crystal & symmetry & case & method & remark & result \\
\hline
tetragonal Ge1 In2 Te1(110) slab & I$\bar{4}$2d & 9.0 Å thick film & HSE06 & - & avg. NN distance r$_{NN}$ 2.694 Å; film thickness measured between the outermost atomic centers 7.803 Å; min. internuclear distance 2.605 Å \\
monoclinic Ag6 Pt5 & Cm & V$_\text{Pt}^{0}$ center (next to 7 Ag and 5 Pt), supercell of 33 atoms, under silver-rich conditions & r2SCAN & - & formation energy 1.34 eV \\
tetragonal Ni3 Pt4 Sn1(100) slab & I4/mmm & 3.9 Å thick film & PBEsol & - & avg. NN distance r$_{NN}$ 2.550 Å; film thickness measured between the outermost atomic centers 2.927 Å; min. internuclear distance 2.504 Å \\
HfZrTi2N4 & P4mm & Nb substituting for Ti (site 2 of 2), 1 in 8 & PBEsol & - & energy of substitution 1.23 eV \\
orthorhombic Hf2 O8 Ti1 W1 & Cmm2 & - & PBEsol & without LO-TO splitting & top zone-centre optical mode 741 cm⁻¹ \\
rhombohedral In2 S1 Sc2(11$\bar{2}$0) slab & R$\bar{3}$m & 5.2 Å thick film & LDA & - & calculated bandgap energy 0.00 eV \\
trigonal Pd1 Te4 Zr1 & P$\bar{3}$m1 & Te$_\text{i}^{0}$ center, 24-atom supercell, elemental reference states & LDA & doubtful: it includes the strain energy of another functional's geometry & formation energy 1.74 eV \\
rhombohedral Ca1 O6 S2 & R3 & freestanding sheet, 1-layer slab & HSE06+D3 & - & valence band maximum below the vacuum level 9.30 eV \\
tetragonal Fe1 Ga3 & P4$_2$/mnm & Pt$_\text{Ga}$ center (3-fold site), 8.33% Pt-doped & PBEsol+DMFT & - & maximum PM-phase persistent d-shell moment 0.537 μB; maximum instantaneous local moment of a d shell 1.756 μB \\
tetragonal Li1 Na1 O4 Se1(100) slab & I$\bar{4}$ & 5.3 Å thick film & r2SCAN & - & valence band maximum below the vacuum level 6.86 eV \\
orthorhombic Cr1 V11 & Cmmm & - & PBEsol & - & cell volume per atom 12.8 Å³ per atom \\
tetragonal Ni1 Ti4 Zn1(101) slab & P4/mmm & 11.4 Å thick film & SevenNet-0 (machine-learned potential) & - & E$_{surf}$ 1.89 J/m^2 \\